First-principles data

densified form of amorphous SiO2, one Cl2 molecule, guest at the saddle point in one glass model's migration bottleneck, inside a ring with 9 Si and 9 O members, centred 1.81 Å from the nearest atom before gas insertion, tightest contact Cl to O 2.54 Å
functional: r²SCAN+rVV10
remark: the glass is a bond-switching model; for the intact gas, which may also react with the glass
Bader charge of the molecule: 0.00 e
bond length in the molecule: 1.977 Å
largest displacement of an atom of the glass: 0.91 Å
strain energy of the glass: 1.93 eV

amorphous InGaZnO4 of low density (4.75 g/cm³), Ga atom (bonded to 4 O; 2.79 Å from the defect) at an O vacancy holding one H (charge +1; as H on metal; the missing O was bonded to 1 In and 2 Ga; nearest metals In at 2.0 Å, Ga at 2.7 Å, Ga at 2.9 Å, Zn at 3.2 Å and Zn at 3.3 Å)
functional: DFT-r2SCAN
remark: not checked against measurements; a learned potential made the glass; includes a lasting rearrangement of the glass; without the cell's charged background, about 0.2 eV higher per unit of positive charge; with the core hole its sign may differ
initial-state Ga 1s binding-energy shift (relative to its element's mean in the defect-free film): 0.22 eV
initial-state Ga 1s binding-energy shift (relative to the same atom without the defect): 0.09 eV

zinc-blende Ge0.5Si0.5, La_Si
functional: DFT-r2SCAN
Bader charge of the La atom (defect charge +1): 1.43 e
Bader charge of the La atom (defect charge 0): 1.45 e
Bader charge of the La atom (defect charge -1): 1.47 e

zinc-blende GaP, Vac_Ga, charge -2, spin 1/2, about C3v symmetry, nucleus: Ga with 4 P at 2.36 to 2.39 Å, 2.36 Å from the atom with the most spin, mean of 3 alike
functional: PBEsol on HSE06 geometries
net spin on the atom (in its Voronoi cell): 0.012 electrons

C dangling bond back-bonded to three Si atoms near the SiO2/4H-SiC(1-100) interface, interface 1, 0.4 Å inside the 4H-SiC
functional: HISS
remark: one site in one model; shallow levels aren't counted
stable charge with the Fermi level at the VBM of 4H-SiC: 0.00 e
stable charge with the Fermi level at the CBM of 4H-SiC: -1 e

pristine GaAs (110) facet, surface As atom (bonded to 3 Ga, and to Si of the adsorbate; 0.2 Å below the adsorbate-free surface's top heavy atom) beside the adsorbed product of the step SiMe3(NMe2) → SiMe3* + NMe2*, surface concentration Γ = 0.74 nm⁻²
functional: r²SCAN ΔSCF on r²SCAN+rVV10 geometries
remark: its lab check passed, but had no case like this; the product may have lower forms
core-level As 3d5/2 binding-energy shift (relative to the substrate's own line): 0.20 eV
initial-state part of the As 3d5/2 shift (relative to the substrate's own line): -0.01 eV
final-state (screening) part of the As 3d5/2 shift (relative to the substrate's own line): 0.21 eV

the reaction CH3CH2C(O)CCCHCHCH* + O* → CH3CH2C(O)CCCHCHC* + OH* on Mo(321)
functional: harmonic transition-state theory on rev-vdW-DF2
remark: this method missed its lab check on barriers
log10 of the forward rate constant in s⁻¹ (200 °C, per site at unit coverages): -0.8
log10 of the forward rate constant in s⁻¹ (300 °C, per site at unit coverages): 1.7
log10 of the forward rate constant in s⁻¹ (400 °C, per site at unit coverages): 3.4
log10 of the backward rate constant in s⁻¹ (300 °C, per site at unit coverages): 3.6

gas-phase reaction Al(Me-amd)(CH3)2 → Al(CH3NC(CH3)NCH2)(CH3)2 + H, Me-amd: N,N'-dimethylacetamidinate
functional: rev-vdW-DF2//PBE0-D3(BJ)
remark: not checked against measurements
reaction enthalpy at 298 K: 349.2 kJ/mol

LaIrIn2 in Cmcm, r2SCAN cell and atomic positions, with b > c > a
functional: DFT-PBEsol
ballistic conductance per area (across the (111) plane): 0.407 ×10¹⁵ S/m²

NiCp2 adsorbed on Si(100)-(2×1), with one H on each dimer atom, molecularly adsorbed at 0.85 per nm²
functional: rev-vdW-DF2//r²SCAN+rVV10
remark: not checked against measurements; at best metastable, as a reacted form is lower in r2SCAN+rVV10
adsorption energy (negative if bound): -0.48 eV

SiOCN (amorphous, 11 at% H, model formula Si40O40N18C10H14), reaction Si-O + HF → Si-F + H-O of one molecule with one Si-O bond, minimum from a search over such bonds
functional: r²SCAN on r²SCAN+rVV10 geometries
remark: the same calculation in r2SCAN+rVV10 missed its lab check on reaction energies; the glass is a bond-switching model
reaction energy (from the free gas and the empty glass, negative if favourable): -1.29 eV

amorphous Al2O3 with 7.2 OH/nm², reaction OH* + Hacac → acac* + H2O (Hacac = acetylacetone (enol)), A = 1.11 nm² per cell
functional: HSE06-D3(BJ)//r²SCAN+rVV10
remark: r2SCAN+rVV10 missed its lab check on barriers; one patch of a glass that a learned potential made; the slab has a lower form
activation barrier (from the adsorbed state): 0.63 eV
transition-state energy (relative to the separated reactants): -0.76 eV